Computed values

PBE predicts that hexagonal cesium magnesium chloride (No. 194) (remark: without LO-TO splitting) has a top optical phonon of 362 cm-1.